Q: What does PBE give for WMoRu6 (space group P-6m2)?
A: The lattice parameter along the a axis is 5.499 Å, the lattice constant c is 4.361 Å, the crystal density is 12.89 g/cm³, the mean NN distance is 2.696 Å, the shortest Mo nearest-neighbour distance is 2.695 Å and the maximum first-shell Mo–neighbour separation r_max is 2.749 Å.

Q: What does PBE+D3(BJ) give for monoclinic BiSb3STe2Se3 (space group Cm)?
A: The lattice parameter along the a axis is 14.53 Å, the b-axis lattice constant is 4.049 Å, the lattice constant c is 9.715 Å, the crystal density is 6.406 g/cm³, the mean NN distance is 2.714 Å and the lattice angle β of the conventional cell is 94.81 degrees.

Q: What does PBEsol give for cubic PbHfO3 (space group Pm-3m) (started as Pm-3m)?
A: The lattice parameter along the a axis is 4.107 Å, the crystal density is 10.39 g/cm³, the mean NN distance is 2.224 Å and the d_min(Pb–any atom) is 2.904 Å.

Task: estimate the PBEsol result for orthorhombic Pt10Tl2AsP (space group Pmmm) (-0.8% [100] uniaxial strain).
Answer: lattice parameter along the a axis 3.957 Å, b-axis lattice constant 7.125 Å, lattice constant c 8.015 Å, crystal density 18.12 g/cm³, mean NN distance 2.549 Å and shortest Pt nearest-neighbour distance 2.426 Å

Q: What does PBE give for YVO2Se2 (space group P-4m2) (at 3 GPa)?
A: The lattice parameter along the a axis is 3.602 Å, the lattice constant c is 8.721 Å, the crystal density is 4.841 g/cm³, the mean NN distance is 2.228 Å, the shortest O nearest-neighbour distance is 2.133 Å and the maximum first-shell O–neighbour separation r_max is 2.133 Å.

Task: estimate the PBEsol result for Cs2CuAsBr6 (space group P4/mmm) (at 6 GPa).
Answer: lattice parameter along the a axis 5.059 Å, lattice constant c 10.11 Å, crystal density 5.673 g/cm³, mean NN distance 2.711 Å, shortest As nearest-neighbour distance 2.530 Å and maximum first-shell As–neighbour separation r_max 2.562 Å

Q: What does PBE+D3(BJ) give for rhombohedral MoS2 (under 0.5 GPa)?
A: The lattice parameter along the a axis is 3.148 Å, the lattice constant c is 17.83 Å, the crystal density is 5.212 g/cm³, the mean NN distance is 2.397 Å, the shortest S nearest-neighbour distance is 2.396 Å and the maximum first-shell S–neighbour separation r_max is 2.398 Å.
In experiments on MoS2 (3R, R3m) at ambient pressure, a = 3.163, c = 18.37 Å (single crystal) and the density is 5.0098 g/cm³ (single crystal).

Task: estimate the PBE+U result for AgAlV3O8 (space group Cm).
Answer: lattice parameter along the a axis 12.28 Å, b-axis lattice constant 3.801 Å, lattice constant c 6.439 Å and lattice angle β of the conventional cell 107.5 degrees